* MgCuBa2O2TeF [P4/nmm]: HSE06+D3 net moment 0.0 μB per atom
* InPt5Hf [P4/mmm]: DFT-LDA density 17.84 g/cm³, energy above competing phases 83 meV/atom, states at Fermi level 0.30 per eV per atom
* Hf3C2Sb2 [P-3m1], (0001) slab: DFT (PBEsol) work function 4.7 eV
* A15 GaMo3, (211) slab: r2SCAN meta-GGA work function 4.2 eV
* Ga4Rh2O9 [P-3c1]: HSE06 hybrid DFT calculated least direct gap 3.50 eV, calculated band gap with spin-orbit coupling 3.46 eV
* Re6C2N [Cmcm]: r2SCAN meta-GGA energy of formation -0.1 eV per atom
* lutetium oxyselenide [P-3m1]: r2SCAN+rVV10 shear modulus 75 GPa, Young's modulus 190 GPa
* Ga2InOs [P42/mnm], (221) slab: r2SCAN+rVV10 work function 4.6 eV
* LiKSbH [P4/nmm]: r2SCAN+rVV10 volume 24 Å³ per atom
* SnFe4Sb [P-62m]: r2SCAN meta-GGA energy of formation 0.1 eV per atom
* BiAsO3 [P21/c]: r2SCAN+rVV10 hole self-trapping energy 0.22 eV, depth of the self-trapped hole's level 0.87 eV
* orthorhombic langbeinite-type K2Ca2S3O12: HSE06 hybrid DFT calculated band gap 7.6 eV
* Sn2Pd6B [Fm-3m]: r2SCAN meta-GGA volume 15 Å³ per atom
* Ta2NiAs [P21/m]: r2SCAN meta-GGA net moment 0.0 μB per atom
* Nb4Rh3O14 [P42/mnm], (110) slab: r2SCAN meta-GGA surface energy 0.9 J/m²
* Be2Y3B4 [P-3m1]: r2SCAN+rVV10 density 4.50 g/cm³, cohesive energy 5.46 eV/atom, states at Fermi level 0.402 per eV per atom
* Li2MnSc2O5 [C2/m]: r2SCAN+U density 3.89 g/cm³, energy above competing phases 30 meV/atom
* SnIrCo4Sc12 [Immm]: r2SCAN meta-GGA shear modulus 44 GPa, Young's modulus 111 GPa
* Ti4HfN4 [I4/m]: r2SCAN meta-GGA bulk modulus 247 GPa
* Th3W4N12 [R3]: r2SCAN meta-GGA energy of formation -1.1 eV per atom
* AlGa2InO6 [P21/m]: r2SCAN meta-GGA bulk modulus 171 GPa
* Be2Hg16GdLiSe20 [P-4], (001) slab: r2SCAN meta-GGA surface energy 0.2 J/m²
* Sc3GdS6 [P63/m]: r2SCAN meta-GGA density 3.49 g/cm³, energy above competing phases 31 meV/atom, cohesive energy 5.59 eV/atom
* U4N7 [Fd-3m]: r2SCAN+rVV10 (remark: with spin-orbit coupling) energy above competing phases 52 meV/atom
* Sc5CN4 [I4/m], (310) surface: r2SCAN meta-GGA work function 4.2 eV
* beryllium telluride [P63mc], (11-21) slab: r2SCAN meta-GGA (remark: may be polar) surface energy 0.6 J/m²
* Li2ZnF4 [R-3]: r2SCAN meta-GGA shear modulus 8 GPa, Young's modulus 23 GPa
* MgCa3Se4 [Cmmm]: r2SCAN+rVV10 volume 24 Å³ per atom
* NiBaO2 [Cmcm]: HSE06 hybrid DFT calculated least direct gap 2.68 eV, calculated band gap with spin-orbit coupling 2.68 eV
* FeNiSi4 [I41/amd]: r2SCAN meta-GGA shear modulus 73 GPa, Young's modulus 194 GPa
* Rh6FeMg4P6 [Im-3m]: r2SCAN meta-GGA shear modulus 88 GPa, Young's modulus 222 GPa
* Mn2Co [I4/mmm]: r2SCAN meta-GGA net moment 0.0 μB per atom